Simulation summary

| Formula | System | Theory | Displacement of As from the lattice site [Å] |
|---|---|---|---|
| cubic ZnSe | point defect As_{Se}, defect charge of -1 | r2SCAN | 0.01 |